Calculated properties

Calculations on Cl interstitial in amorphous In-Ga-Zn-O (In:Ga:Zn = 2:2:1) (at a site where it rests at charge -1 as a chloride ion, with Cl bonded to Ga at 2.49 Å, In at 2.67 Å, In at 2.82 Å, In at 2.83 Å, Fermi level at the conduction band minimum, against ½Cl2) with hybrid DFT (HSE06) (remark: a learned potential made the glass; not checked against measurements; one site in one model) yield an E_form, charge state -1 of -1.34 eV.
With rev-vdW-DF2, we obtain for TiCp2 adsorbed on Al-terminated Al3Ti(110) (remark: this method missed its lab check; a bond is so stretched that an adsorbate may be little more than its pieces; some starts fell apart, so it may be short-lived) a formation energy (reference species: Ti(s), CH₄(g), H₂(g)) of 9.58 eV.
Calculations on BHBr/Mo(321) with RPBE//rev-vdW-DF2 (remark: the same calculation in rev-vdW-DF2 missed its lab check; some starts fell apart, so it may be short-lived) yield a formation energy referenced to gas-phase BH₃, HBr and H₂ of -2.12 eV.
Calculations on oxygen interstitial (O_i) in amorphous InGaZnO₄ (at a site where it rests at charge 0 as a peroxide ion, with O bonded to Ga at 1.88 Å, Zn at 1.98 Å, and O bonded to Zn at 2.02 Å, In at 2.45 Å, Fermi level at the conduction band minimum, against ½O2) with DD-PBE0 (remark: a learned potential made the glass; not checked against measurements, and a related check on crystals missed; one site in one model) yield an E_form, charge state 0 of 0.91 eV.